DFT results

When the reaction Al(CH3CH(CH2)CH3)(acac)* → Al(acac)* + CH3CH(CH2)CH3* on Al-terminated RuAl(100) (acac: acetylacetonate) is calculated with rev-vdW-DF2, the stretched Al-C bond length in the TS geometry (bond breaking) is 2.48 angstrom, the imaginary frequency of the transition state (magnitude, rigid slab) is 41 cm-1, the net charge on the adsorbate at the saddle point (Bader partitioning) is -1.65 e and the ZPE correction to Ea,fwd is -0.03 eV.

We ran rev-vdW-DF2 on the reaction Al(CH3)(Cp)* → Al(Cp)* + CH3* on Al-terminated Al3Ta(110) and found that its stretched Al-C bond length in the TS geometry (bond breaking) is 3.65 angstrom, its imaginary frequency of the transition state (magnitude, rigid slab) is 76 cm-1 and its ZPE correction to Ea,fwd is -0.04 eV.

We ran rev-vdW-DF2 on Al(CH3)3(a) → Al(CH3)2(a) + CH3(a), Al3Sc(111), Al/Sc termination and found that its stretched Al-C bond length in the TS geometry (bond breaking) is 2.40 angstrom, its imaginary frequency of the transition state (magnitude, rigid slab) is 140 cm-1, its net charge on the adsorbate at the saddle point (Bader partitioning) is -0.72 e and its ZPE correction to Ea,fwd is -0.01 eV.

We ran rev-vdW-DF2 on Al(C2H5)3Cl(a) → Al(C2H5)2Cl(a) + C2H5(a), NiAl(110), Al/Ni termination and found that its stretched Al-C bond length in the TS geometry (bond breaking) is 3.19 angstrom, its imaginary frequency of the transition state (magnitude, rigid slab) is 43 cm-1, its net charge on the adsorbate at the saddle point (Bader partitioning) is -0.41 e and its ZPE correction to Ea,fwd is -0.02 eV.

When the reaction Al(CH3)2F* → Al(CH3)F* + CH3* on Al/Rh-terminated RhAl(110) is calculated with rev-vdW-DF2, the stretched Al-C bond length in the TS geometry (bond breaking) is 3.07 angstrom, the imaginary frequency of the transition state (magnitude, rigid slab) is 26 cm-1, the net charge on the adsorbate at the saddle point (Bader partitioning) is 0.07 e and the ZPE correction to Ea,fwd is -0.04 eV.

When Al(CH3)2F(ads) → Al(CH3)F(ads) + CH3(ads) on Mo(321) is calculated with rev-vdW-DF2, the stretched Al-C bond length in the TS geometry (bond breaking) is 2.37 angstrom, the imaginary frequency of the transition state (magnitude, rigid slab) is 151 cm-1, the net charge on the adsorbate at the saddle point (Bader partitioning) is -0.37 e and the ZPE correction to Ea,fwd is -0.02 eV.

We ran rev-vdW-DF2 on AlH(CH3)(a) → AlH(a) + CH3(a), CoAl(110), Al/Co termination and found that its stretched Al-C bond length in the TS geometry (bond breaking) is 2.52 angstrom, its imaginary frequency of the transition state (magnitude, rigid slab) is 165 cm-1, its net charge on the adsorbate at the saddle point (Bader partitioning) is 0.24 e and its ZPE correction to Ea,fwd is -0.03 eV.

When the reaction Al(N(CH3)2)2(CH3)* → Al(N(CH3)2)2* + CH3* on Al-terminated γ-TiAl(110) is calculated with rev-vdW-DF2 (remark: the saddle has no imaginary mode on a rigid slab), the stretched Al-C bond length in the TS geometry (bond breaking) is 3.68 angstrom, the net charge on the adsorbate at the saddle point (Bader partitioning) is -1.63 e and the ZPE correction to Ea,fwd is -0.06 eV.

When the reaction Al(CH2CHCH2)(CH3)* → Al(CH2CHCH2)* + CH3* on Al/Ir-terminated IrAl(110) is calculated with rev-vdW-DF2 (remark: the saddle has no imaginary mode on a rigid slab), the stretched Al-C bond length in the TS geometry (bond breaking) is 3.49 angstrom, the net charge on the adsorbate at the saddle point (Bader partitioning) is 0.61 e and the ZPE correction to Ea,fwd is 0.01 eV.

We ran rev-vdW-DF2 on the reaction Al(acac)(CH3)* → Al(acac)* + CH3* on Co(0001) (acac: acetylacetonate) and found that its stretched Al-C bond length in the TS geometry (bond breaking) is 2.58 angstrom, its imaginary frequency of the transition state (magnitude, rigid slab) is 113 cm-1, its net charge on the adsorbate at the saddle point (Bader partitioning) is 0.10 e and its ZPE correction to Ea,fwd is -0.03 eV.

When the decomposition of adsorbed Al(CH3CH(CH2)CH3)3I to adsorbed Al(CH3CH(CH2)CH3)2I and adsorbed CH3CH(CH2)CH3 on Al3Ti(110) with Al termination is calculated with rev-vdW-DF2, the stretched Al-C bond length in the TS geometry (bond breaking) is 2.10 angstrom, the imaginary frequency of the transition state (magnitude, rigid slab) is 11 cm-1, the net charge on the adsorbate at the saddle point (Bader partitioning) is -0.95 e and the ZPE correction to Ea,fwd is -0.04 eV.

We ran rev-vdW-DF2 on the reaction Al(Cp)* → Al* + (Cp)* on Al-terminated θ-CuAl2(001) precovered with 10.9 Al per nm² (A = 1.46 nm²) and found that its stretched Al-C bond length in the TS geometry (bond breaking) is 2.53 angstrom, its imaginary frequency of the transition state (magnitude, rigid slab) is 142 cm-1, its net charge on the adsorbate at the saddle point (Bader partitioning) is -0.87 e and its ZPE correction to Ea,fwd is -0.05 eV.

We ran rev-vdW-DF2 on the reaction Al(hfac)(CH3)2* → Al(hfac)(CH3)* + CH3* on Cu(111) (hfac: hexafluoroacetylacetonate) and found that its stretched Al-C bond length in the TS geometry (bond breaking) is 2.39 angstrom, its imaginary frequency of the transition state (magnitude, rigid slab) is 103 cm-1, its net charge on the adsorbate at the saddle point (Bader partitioning) is -0.56 e and its ZPE correction to Ea,fwd is -0.05 eV.